Simulation summary

## Br4 Ge1 Na2 [Pbam, orthorhombic]
r²SCAN+rVV10 shifted to the HSE06 gap results
optical absorption edge at 1 μm⁻¹ (direct transitions only): 3.70 eV
calculated optical absorption onset relative to E_g: 0.26 eV
optical absorption edge at 10 μm⁻¹ (direct transitions only): 4.20 eV
α at 589 nm (direct transitions only): 0.00 per μm
η_max of an ideal 0.5 μm thick solar cell (direct transitions only): 0.5 %

## Ag(PF6)2 [P-1]
r²SCAN+rVV10 shifted to the HSE06 gap results
optical absorption edge at 1 μm⁻¹ (direct transitions only): 3.03 eV
calculated optical absorption onset relative to E_g: 0.11 eV
optical absorption edge at 10 μm⁻¹ (direct transitions only): 3.68 eV
α at 589 nm (direct transitions only): 0.00 per μm
η_max of an ideal 0.5 μm thick solar cell (direct transitions only): 1.9 %

## ν-SmBO3
r²SCAN shifted to the HSE06 gap results
remark: 4f levels left out
optical absorption edge at 1 μm⁻¹ (direct transitions only): 7.16 eV
calculated optical absorption onset relative to E_g: 0.19 eV
optical absorption edge at 10 μm⁻¹ (direct transitions only): 7.62 eV
α at 589 nm (direct transitions only): 0.00 per μm
η_max of an ideal 0.5 μm thick solar cell (direct transitions only): 0.0 %

## Nb2 O7 Sr2 [C2/m, monoclinic]
r²SCAN shifted to the HSE06 gap results
optical absorption edge at 1 μm⁻¹ (direct transitions only): 5.81 eV
calculated optical absorption onset relative to E_g: 0.21 eV
optical absorption edge at 10 μm⁻¹ (direct transitions only): 5.86 eV
α at 589 nm (direct transitions only): 0.00 per μm
η_max of an ideal 0.5 μm thick solar cell (direct transitions only): 0.0 %

## Cl6 In1 Pb1 Y1 [P-31c, trigonal]
r²SCAN shifted to the HSE06 gap + SOC results
optical absorption edge at 1 μm⁻¹ (direct transitions only): 3.63 eV
calculated optical absorption onset relative to E_g: 0.05 eV
optical absorption edge at 10 μm⁻¹ (direct transitions only): 3.76 eV
α at 589 nm (direct transitions only): 0.00 per μm
η_max of an ideal 0.5 μm thick solar cell (direct transitions only): 0.8 %

## SrZn(OH)4·H2O [P-1, triclinic]
r²SCAN shifted to the HSE06 gap results
optical absorption edge at 1 μm⁻¹ (direct transitions only): 5.59 eV
calculated optical absorption onset relative to E_g: 0.05 eV
optical absorption edge at 10 μm⁻¹ (direct transitions only): 6.79 eV
α at 589 nm (direct transitions only): 0.00 per μm
η_max of an ideal 0.5 μm thick solar cell (direct transitions only): 0.0 %

## Cl6 K1 La1 Rb2 [P21/c, monoclinic]
r²SCAN+rVV10 shifted to the HSE06 gap results
optical absorption edge at 1 μm⁻¹ (direct transitions only): 6.94 eV
calculated optical absorption onset relative to E_g: 0.07 eV
optical absorption edge at 10 μm⁻¹ (direct transitions only): 7.00 eV
α at 589 nm (direct transitions only): 0.00 per μm
η_max of an ideal 0.5 μm thick solar cell (direct transitions only): 0.0 %

## C32H30Fe2N4O2 [P-1, triclinic]
r²SCAN+rVV10 shifted to the HSE06 gap results
optical absorption edge at 1 μm⁻¹ (direct transitions only): 4.00 eV
calculated optical absorption onset relative to E_g: 0.02 eV
optical absorption edge at 10 μm⁻¹ (direct transitions only): 4.02 eV
α at 589 nm (direct transitions only): 0.00 per μm
η_max of an ideal 0.5 μm thick solar cell (direct transitions only): 0.0 %

## I1 Li1 Mn1 O6 [P312, trigonal]
r²SCAN shifted to the HSE06 gap results
optical absorption edge at 1 μm⁻¹ (direct transitions only): 4.22 eV
calculated optical absorption onset relative to E_g: 0.26 eV
optical absorption edge at 10 μm⁻¹ (direct transitions only): 4.41 eV
α at 589 nm (direct transitions only): 0.00 per μm
η_max of an ideal 0.5 μm thick solar cell (direct transitions only): 0.0 %

## BeBr2·H2O [Cmc21, orthorhombic]
r²SCAN+rVV10 shifted to the HSE06 gap results
optical absorption edge at 1 μm⁻¹ (direct transitions only): 6.08 eV
calculated optical absorption onset relative to E_g: 0.48 eV
optical absorption edge at 10 μm⁻¹ (direct transitions only): 6.66 eV
α at 589 nm (direct transitions only): 0.00 per μm
η_max of an ideal 0.5 μm thick solar cell (direct transitions only): 0.0 %

## O12 P4 Sn1 [C2/c, monoclinic]
r²SCAN shifted to the HSE06 gap results
optical absorption edge at 1 μm⁻¹ (direct transitions only): 5.87 eV
calculated optical absorption onset relative to E_g: 0.87 eV
optical absorption edge at 10 μm⁻¹ (direct transitions only): 7.34 eV
α at 589 nm (direct transitions only): 0.00 per μm
η_max of an ideal 0.5 μm thick solar cell (direct transitions only): 0.0 %

## Fe3 Mn1 O16 P4 [Pc, monoclinic]
r²SCAN+U shifted to the HSE06 gap results
optical absorption edge at 1 μm⁻¹ (direct transitions only): 3.41 eV
calculated optical absorption onset relative to E_g: 0.02 eV
optical absorption edge at 10 μm⁻¹ (direct transitions only): 4.29 eV
α at 589 nm (direct transitions only): 0.00 per μm
η_max of an ideal 0.5 μm thick solar cell (direct transitions only): 1.1 %

## C6H4Cl2MnN2 [P21/c, monoclinic]
r²SCAN+rVV10 shifted to the HSE06 gap results
optical absorption edge at 1 μm⁻¹ (direct transitions only): 3.92 eV
calculated optical absorption onset relative to E_g: 0.50 eV
optical absorption edge at 10 μm⁻¹ (direct transitions only): 5.65 eV
α at 589 nm (direct transitions only): 0.00 per μm
η_max of an ideal 0.5 μm thick solar cell (direct transitions only): 0.7 %

## Br8 Cs1 Hg2 Pu1 [P-1, triclinic]
r²SCAN+rVV10 shifted to the HSE06 gap results
optical absorption edge at 1 μm⁻¹ (direct transitions only): 3.46 eV
calculated optical absorption onset relative to E_g: 0.64 eV
optical absorption edge at 10 μm⁻¹ (direct transitions only): 4.89 eV
α at 589 nm (direct transitions only): 0.00 per μm
η_max of an ideal 0.5 μm thick solar cell (direct transitions only): 2.2 %

## B2 O6 Rb3 Tm1 [P-3m1, trigonal]
r²SCAN shifted to the HSE06 gap results
remark: 4f levels left out
optical absorption edge at 1 μm⁻¹ (direct transitions only): 5.41 eV
calculated optical absorption onset relative to E_g: 1.06 eV
optical absorption edge at 10 μm⁻¹ (direct transitions only): 7.76 eV
α at 589 nm (direct transitions only): 0.00 per μm
η_max of an ideal 0.5 μm thick solar cell (direct transitions only): 0.0 %

## MgNiCoF6 [P-31c]
r²SCAN+U shifted to the HSE06 gap results
optical absorption edge at 1 μm⁻¹ (direct transitions only): 6.22 eV
calculated optical absorption onset relative to E_g: 1.00 eV
optical absorption edge at 10 μm⁻¹ (direct transitions only): 6.35 eV
α at 589 nm (direct transitions only): 0.00 per μm
η_max of an ideal 0.5 μm thick solar cell (direct transitions only): 0.0 %

## C12H14Cl2N2O8 [P-1]
r²SCAN+rVV10 shifted to the HSE06 gap results
optical absorption edge at 1 μm⁻¹ (direct transitions only): 4.75 eV
calculated optical absorption onset relative to E_g: 0.01 eV
optical absorption edge at 10 μm⁻¹ (direct transitions only): 5.47 eV
α at 589 nm (direct transitions only): 0.00 per μm
η_max of an ideal 0.5 μm thick solar cell (direct transitions only): 0.0 %

## NaAc4AuO8 [Cmmm]
r²SCAN shifted to the HSE06 gap results
optical absorption edge at 1 μm⁻¹ (direct transitions only): 4.25 eV
calculated optical absorption onset relative to E_g: 0.81 eV
optical absorption edge at 10 μm⁻¹ (direct transitions only): 5.37 eV
α at 589 nm (direct transitions only): 0.00 per μm
η_max of an ideal 0.5 μm thick solar cell (direct transitions only): 0.2 %

## C5H9Br3O2 [P21/m, monoclinic]
r²SCAN+rVV10 shifted to the HSE06 gap results
optical absorption edge at 1 μm⁻¹ (direct transitions only): 4.41 eV
calculated optical absorption onset relative to E_g: 0.43 eV
optical absorption edge at 10 μm⁻¹ (direct transitions only): 5.83 eV
α at 589 nm (direct transitions only): 0.00 per μm
η_max of an ideal 0.5 μm thick solar cell (direct transitions only): 0.0 %

## Cs1 F4 I1 O1 [Pnma, orthorhombic]
r²SCAN shifted to the HSE06 gap results
optical absorption edge at 1 μm⁻¹ (direct transitions only): 6.76 eV
calculated optical absorption onset relative to E_g: 0.12 eV
optical absorption edge at 10 μm⁻¹ (direct transitions only): 6.83 eV
α at 589 nm (direct transitions only): 0.00 per μm
η_max of an ideal 0.5 μm thick solar cell (direct transitions only): 0.0 %

## Cd1 Cs1 Se3 Tb1 [Cmcm, orthorhombic]
r²SCAN+rVV10 shifted to the HSE06 gap results
remark: 4f levels left out
optical absorption edge at 1 μm⁻¹ (direct transitions only): 3.18 eV
calculated optical absorption onset relative to E_g: 0.08 eV
optical absorption edge at 10 μm⁻¹ (direct transitions only): 3.59 eV
α at 589 nm (direct transitions only): 0.00 per μm
η_max of an ideal 0.5 μm thick solar cell (direct transitions only): 2.9 %

## KH2Cl3 [C2/c]
r²SCAN shifted to the HSE06 gap results
optical absorption edge at 1 μm⁻¹ (direct transitions only): 6.90 eV
calculated optical absorption onset relative to E_g: 0.10 eV
optical absorption edge at 10 μm⁻¹ (direct transitions only): 7.61 eV
α at 589 nm (direct transitions only): 0.00 per μm
η_max of an ideal 0.5 μm thick solar cell (direct transitions only): 0.0 %

## F8 Na1 Os1 [P4/nmm, tetragonal]
r²SCAN shifted to the HSE06 gap results
optical absorption edge at 1 μm⁻¹ (direct transitions only): 2.85 eV
calculated optical absorption onset relative to E_g: 0.03 eV
optical absorption edge at 10 μm⁻¹ (direct transitions only): 2.87 eV
α at 589 nm (direct transitions only): 0.00 per μm
η_max of an ideal 0.5 μm thick solar cell (direct transitions only): 1.7 %

## NH4(C2HO4)(C2H2O4)·2H2O [P-1, triclinic]
r²SCAN+rVV10 shifted to the HSE06 gap results
optical absorption edge at 1 μm⁻¹ (direct transitions only): 5.14 eV
calculated optical absorption onset relative to E_g: 0.16 eV
optical absorption edge at 10 μm⁻¹ (direct transitions only): 6.40 eV
α at 589 nm (direct transitions only): 0.00 per μm
η_max of an ideal 0.5 μm thick solar cell (direct transitions only): 0.0 %